Simulation summary

DFT-PBEsol predicts that orthorhombic V$_{6}$Cr$_{2}$Mo$_{3}$In [Immm, No. 71] (at 9 gigapascals) has a DOS within ~0.4 eV of E$_{F}$ of 0.781 states/eV per atom.
DFT-PBEsol gives rhombohedral Ni$_{6}$SiGe [R-3m, No. 166] (uniaxial [0001] strain of +1%) a DOS within ~0.4 eV of E$_{F}$ of 0.660 states/eV per atom, a strain energy of 0.983 meV/atom and a uniaxial stress (+ tensile, − compressive) of 3.234 GPa.
DFT-PBEsol predicts that tetragonal ScFeGe [I4/mmm, No. 139] (spin-unpolarized) has a DOS within ~0.4 eV of E$_{F}$ of 0.624 states/eV per atom and an energy difference E − E(FM start) of 1.02 meV per Fe atom.
WC gives hexagonal Ag$_{9}$InSn$_{2}$ [P-6m2, No. 187] a DOS within ~0.4 eV of E$_{F}$ of 0.315 states/eV per atom.
r2SCAN+rVV10 gives orthorhombic Nb$_{3}$Pd$_{4}$Si$_{4}$ [Immm, No. 71] a DOS within ~0.4 eV of E$_{F}$ of 0.536 states/eV per atom.
PBEsol+SOC predicts that tetragonal CoNiAgAl$_{3}$ [I4/mmm, No. 139] (I4/mmm ordered phase, 100% dissimilar pairs) has a DOS within ~0.4 eV of E$_{F}$ of 0.508 states/eV per atom.
DFT-r2SCAN gives trigonal Ba$_{2}$SrAl$_{2}$SnO$_{9}$ [P-3m1, No. 164] a DOS within ~0.4 eV of E$_{F}$ of 0.704 states/eV per atom.
DFT-PBEsol predicts that cubic La$_{3}$Te$_{4}$ [I-43d, No. 220] (uniaxial [110] strain of -1%) has a DOS within ~0.4 eV of E$_{F}$ of 0.724 states/eV per atom, a strain energy of 0.727 meV/atom and a uniaxial stress (+ tensile, − compressive) of -0.774 GPa.